First-principles data

r²SCAN run on amorphous InGaZnO4 quenched at 3 K/ps, O atom (of a hydroxyl; neighbours Zn at 1.95 Å (which has 4 O), In at 2.17 Å (4 O); H at 0.984 Å; 0.98 Å from the defect) at interstitial H (charge -1; as a hydroxyl; nearest metals Ga at 2.5 Å, Zn at 2.5 Å, In at 2.6 Å, In at 2.6 Å and Zn at 3.3 Å) (remark: such values missed their lab check; a learned potential made the glass; it may ionize in a larger cell; metals trap two of the electrons, and in HSE06 such forms are almost never as stable as charge +1) finished: C_Q(¹⁷O) = -4.40 MHz, EFG tensor asymmetry = 0.77
ωB97M-V//ωB97X-D3(BJ) run on gas-phase ion-pair formation e⁻ + Ir(C5Me5)(C2H4)2 → Ir(C5Me5)(C2H4)⁻ + C2H4⁺ + e⁻ (remark: not checked against measurements) finished: thermodynamic threshold energy at 0 K = 11.67 eV
ωB97M-V//ωB97X-D3(BJ) run on gas-phase dissociative electron attachment e⁻ + V(O)Me2 → V(O)Me + CH3⁻ (remark: not checked against measurements) finished: thermodynamic threshold energy at 0 K = 2.39 eV
r²SCAN run on bixbyite In2O3 in Ia-3, #206, Cl_i, ground-state configuration along the migration path (remark: not checked against measurements) finished: ΔV_rel (q = -1, E_F = E_V) = 22.6 Å³, relaxation volume at charge -1, Fermi level at the bottom of the conduction band = 17.2 Å³
GGA-PBEsol run on L12 AlZr3 finished: unit-cell edge length a = 4.3292 angstrom [observed: a = 4.381 Å (L1_2)]
ωB97M-V//ωB97X-D3(BJ) run on the gas-phase dissociative ionization e⁻ + MgCl(OEt) → MgCl⁺ + OEt + 2 e⁻ (remark: not checked against measurements; a structure keeps a stray imaginary mode) finished: thermodynamic threshold energy at 0 K = 11.64 eV
rev-vdW-DF2//r²SCAN+rVV10 run on clean W(110) surface, reaction HfCl4 → HfCl3* + Cl* at a full inhibitor layer of trimethoxy(phenyl)silane (bound by SiPh(OMe)3 → SiC9H13O3* + ½ H2; 1.3 per nm²), slab cell with a surface area of 1.48 nm² (remark: not checked against measurements) finished: transition-state energy relative to the separated reactants = -0.95 eV, reaction barrier from the adsorbed state = 0.38 eV, E_TS(inhibited) − E_TS(uninhibited), each at its best site = 1.67 eV, adsorbed-product state energy with respect to the isolated reactants = -2.17 eV
B2GP-PLYP-D3(BJ)//ωB97X-D3(BJ) run on gaseous CoCl(NH2), name: amidochlorocobalt (remark: not checked against measurements; an electronic state is unsure; spin-contaminated) finished: vertical electron affinity = 1.57 eV, adiabatic electron affinity (AEA) = 1.62 eV
LAK + Boltzmann transport with a constant mean free path run on full-Heusler InTiNi2, at the r2SCAN equilibrium geometry (remark: the same calculation in r2SCAN missed its lab check; the lattice has imaginary phonons at 295 K in one or more functionals; the mean Hall coefficient's sign depends on the scattering that is assumed) finished: 295 K ordinary Hall coeff. (low field, − for electrons, + for holes) = -0.038 ×10⁻¹⁰ m³/C
binary-encounter-Bethe (BEB) theory on Hartree-Fock orbitals with an ωB97M-V threshold run on gaseous Si(NH2)4, name: tetraaminosilane (remark: not checked against measurements) finished: total electron-impact ionization cross section at 10 eV = 0.226 Å², total electron-impact ionization cross section at 12 eV = 0.855 Å², total electron-impact ionization cross section at 15 eV = 2.12 Å², total electron-impact ionization cross section at 20 eV = 4.73 Å², total electron-impact ionization cross section at 30 eV = 8.82 Å², total electron-impact ionization cross section at 50 eV = 12.4 Å²
DD-RSH-CAM run on cuprite (Cu2O), Zn_i (remark: this charge state isn't settled) finished: shortest Zn–O separation, defect charge +1 = 2.26 angstrom, shortest Zn–O separation, defect charge 0 = 2.38 angstrom
LAK on r²SCAN geometries run on amorphous In-Ga-Zn-O (In:Ga:Zn = 10:1:1), In atom (bonded to 5 O; 3.30 Å from the defect) at interstitial H (charge +1; as a hydroxyl; nearest metals In at 2.6 Å, In at 2.7 Å, In at 2.7 Å, Ga at 2.9 Å and In at 3.0 Å) (remark: such values missed their lab check, which had only other elements; a learned potential made the glass) finished: ¹¹⁵In nuclear quadrupole coupling constant (C_Q) = -99 MHz
HSE run on periclase (MgO), interstitial Ag diffusion, path: the lowest for long-range travel, charge +1 (remark: not checked against measurements) finished: migration energy ΔE_m = 0.11 eV
scalar-relativistic ωB97M-V run on Y–In pair (neutral atoms, isolated), lowest-energy electronic solution found, head-on encounter, energy as E_CM (remark: not checked against measurements) finished: minimum interatomic separation R_min in a collision at 1 eV = 2.306 angstrom, minimum interatomic separation R_min in a collision at 3 eV = 2.124 angstrom, minimum interatomic separation R_min in a collision at 10 eV = 1.822 angstrom, minimum interatomic separation R_min in a collision at 30 eV = 1.523 angstrom, minimum interatomic separation R_min in a collision at 100 eV = 1.200 angstrom, minimum interatomic separation R_min in a collision at 300 eV = 0.935 angstrom
rev-vdW-DF2 run on loss of a C atom from CHC* to the Mo(110) surface, leaving CH* + C* (remark: not checked against measurements) finished: energy of reaction with all species adsorbed separately = 0.00 eV
r²SCAN+rVV10 run on B2H6 adsorbed on bare cubic TaN(100), distorted, coverage 0.65 per nm², intact (remark: the thin slab distorts; the surface is metastable, as it has a lower form; at best metastable, as a reacted form is lower in r2SCAN+rVV10) finished: net Bader charge of the adsorbate = -0.17 e, Φ(with adsorbate) − Φ(without adsorbate) = -0.11 eV
r²SCAN+rVV10 on r²SCAN geometries run on extra Ru atom in porous OSG (SiCOH) with CH3:Si = 2:3, mean over the most stable site of each cell (remark: not checked against measurements; the glass is a bond-switching model) finished: transition level ε(2+/+) measured from the VBM = 0.92 eV, transition level ε(+/0) measured from the VBM = 2.52 eV, acceptor ionization energy (0/−) = 4.86 eV
RPBE//r²SCAN+rVV10 run on clean Ge(001)-(2×1) surface, reaction C2H4(g) → C2H4* (addition to dangling bonds; one C atom bonds to each site) at the two atoms of one dimer (bare Ge and bare Ge), lateral cell area of 2.56 nm² (remark: not checked against measurements) finished: E_ads before reaction (negative = bound) = -0.06 eV, reaction energy relative to the separated reactants = -0.55 eV
rev-vdW-DF2 run on bare Ir(111), ordered monolayer of the thiol C8H18S (R-SH → RS* + ½ H2, R = octyl), 3.93 molecules per nm², 1 per cell (remark: this kind of calculation missed its lab check; such tilts were far too large) finished: chain tilt angle from the surface normal = 47 °
scalar-relativistic r²SCAN run on P–As pair (neutral atoms, isolated), for the lowest state found, signed by the polarity of the arsenic end finished: dipole moment with the atoms 1.1 Å apart = 0.16 D, dipole moment with the atoms 1.2 Å apart = -0.01 D, dipole moment with the atoms 1.3 Å apart = -0.05 D, dipole moment with the atoms 1.4 Å apart = -0.01 D, dipole moment with the atoms 1.5 Å apart = 0.08 D, dipole moment with the atoms 1.6 Å apart = 0.17 D
LAK ΔSCF on r²SCAN geometries run on monoclinic HfO2(010) between TiN(001) electrodes with 3.7 more O per nm², O atom (bonded to 2 Hf at 1.98 to 2.00 Å and 1 La at 2.21 Å; bonded to the added La; 2.4 Å into the monoclinic HfO2(010) from the electrode's outer plane) at La on Ti's site (0.5 Å outside the electrode's outer plane) in a stack (remark: atoms' shifts narrowly missed their lab check; one small model of the interface) finished: O 1s core-level shift (CLS) referenced to the same atom in the defect-free cell = -0.01 eV
B3LYP-D4/C-PCM run on second transition state in the aqueous oxidation of the Si-Si bond of Si(OH)F2-SiH3 (a cluster model of silicon) by HO2⁻, 3 further explicit waters, etchant at 1 mol/L, multistep oxidation; at this point: Si-O forms, Si-Si breaks, O-O breaks and H transfer finished: internuclear distance of the scissile Si–Si bond to the leaving group = 2.465 angstrom, imaginary frequency (absolute value) = 404 cm^-1
HSE06 on r²SCAN geometries run on amorphous In-Ga-Zn-O (In:Ga:Zn = 1:1:2), Zn atom (bonded to 4 O at 1.92 to 2.06 Å), quenched structure 5, no defects (remark: such values missed their lab check; a learned potential made the glass) finished: ⁶⁷Zn NMR quadrupolar coupling parameter C_Q = 29.7 MHz
PBEsol on HSE06 geometries run on hexagonal La2O3, V_La, charge -2, spin 1/2, about Cs symmetry, nucleus: La with 7 O at 2.31 to 2.79 Å, 2.73 Å from the atom with the most spin, mean of 2 alike (remark: this charge is never the stable one; the state is in doubt; the isotropic part lacks core polarization) finished: ¹³⁹La Fermi contact hyperfine coupling = -9.24 MHz, anisotropic ¹³⁹La hyperfine coupling constant b (A∥ = a + 2b) = 6.17 MHz
ωB97M-V//ωB97X-D3(BJ) run on gas-phase dissociation Ru(EtCp)(CO)⁺ → Ru(CO) + EtCp⁺ (remark: not checked against measurements; a ground state's spin is unsure) finished: dissociation energy at 0 K = 5.30 eV
HSE run on an O vacancy near the interface of amorphous Al2O3 on amorphous InGaZnO4, 0.7 Å into the amorphous InGaZnO4 from interface 2, at a site bonded to 1 Al + 1 Ga + 1 In, Fermi level at the VBM of amorphous InGaZnO4, against O2 molecules (remark: one site in one model; not checked against measurements) finished: E_f (q = +1) = 2.90 eV, E_f (q = 0) = 4.74 eV
r²SCAN on r²SCAN+rVV10 geometries run on gaseous tris(tert-butyl)aluminium (Al(tBu)3), C atom (bonded to 3 C and Al; one of 3 alike), isolated molecule finished: Bader atomic charge q(C) in the electronic ground state = -0.54 e, net Bader charge of the core-ionized carbon atom, core-hole charge included = -1.24 e
rev-vdW-DF2 run on the reaction Br2* → 2 Br* on Si-terminated hexagonal MoSi2(10-11) (remark: this method missed its lab check; no saddle, as the path falls straight to the products; a reactant or product has no intact minimum) finished: apparent barrier along the proposed path, referenced to the gas-phase reactant = -0.96 eV
r²SCAN run on amorphous Ga-Zn-O with Ga:Zn = 1:1, O atom (bonded to 2 Ga and 1 Zn; 2.84 Å from the defect) at an O vacancy (charge +2; the missing O was bonded to 2 Ga and 1 Zn; nearest metals Zn at 2.7 Å, Ga at 2.7 Å, Ga at 3.1 Å, Zn at 3.7 Å and Ga at 3.8 Å) (remark: such values missed their lab check; a learned potential made the glass) finished: C_Q(¹⁷O) = 5.04 MHz, EFG tensor asymmetry = 0.50
PBE0-D3(BJ)//ωB97X-D3(BJ) run on gaseous ZnCl2(py), name: dichloro(pyridine)zinc (remark: not checked against measurements; an electronic state is unsure) finished: vertical ionization energy = 9.87 eV
r²SCAN on r²SCAN+rVV10 geometries run on a free-standing (001) film of 2 cation layers cut from brookite (Pbca) TiO2, indexed on a 9.2 × 5.4 × 5.1 Å cell, bare (remark: not checked against measurements; the film left that phase as it relaxed, and what it became depends on the search; these methods wrongly put other TiO2 phases below rutile) finished: energy relative to bulk rutile (P42/mnm) = 528.2 meV per cation
rev-vdW-DF2 run on reaction Ti(CH3)2Cp2(g) + 2 SiH3CH3(g) → TiSi2(s) + 14/5 CpH(g) + 28/5 H2(g) (remark: this method missed its lab check, putting depositions too far uphill) finished: reaction energy (electronic) = 2.78 eV, free energy change of the reaction at 200 °C, 1 bar of each gas = -0.86 eV, free energy change of the reaction at 300 °C, 1 bar of each gas = -1.48 eV, free energy change of the reaction at 400 °C, 1 bar of each gas = -2.11 eV